{"formula": "VPd", "sg": "P4/mmm", "xc": "PET-OMAD-S (machine-learned potential)", "volume [Å³ per atom]": 13.6}
{"formula": "tantalum phosphide", "sg": "I4_1md", "case": "ε_[001] = -2.4%, uniaxial", "xc": "PET-MAD-S 1.6 (machine-learned potential)", "volume [Å³ per atom]": 15.5}
{"formula": "K2HfRuO6", "sg": "Fm-3m", "xc": "TM", "remark": "doubtful", "volume [Å³ per atom]": 12.7}
{"formula": "ordered HfSe0.5S0.5", "sg": "Imma", "xc": "DFT-r2SCAN", "volume [Å³ per atom]": 18.9}
{"formula": "RuNi3Si8", "sg": "Pm-3m", "case": "+0.8% biaxial strain parallel to (001)", "xc": "MACE-MPA-0 (machine-learned potential)", "volume [Å³ per atom]": 13.9}
{"formula": "chalcopyrite zinc silicon nitride", "xc": "SOGGA", "volume [Å³ per atom]": 10.2}
{"formula": "InAl4N2P3", "sg": "R3m", "xc": "HISS+SOC", "volume [Å³ per atom]": 16.9}
{"formula": "Pt3TeS5", "sg": "Cm", "xc": "vdW-DF-cx", "volume [Å³ per atom]": 19.4}
{"formula": "Cs2BiOF5", "sg": "I4mm", "xc": "SevenNet-l3i5 (machine-learned potential)", "volume [Å³ per atom]": 24.2}
{"formula": "AgBS2", "sg": "C2/m", "xc": "DFT-PBEsol", "volume [Å³ per atom]": 17.3}
{"formula": "ordered PtGeTe0.75S0.25", "sg": "R3", "xc": "DFT-r2SCAN", "volume [Å³ per atom]": 20.0}
{"formula": "TiPtCu", "sg": "P4/nmm", "xc": "DFT-HSE06", "volume [Å³ per atom]": 14.6}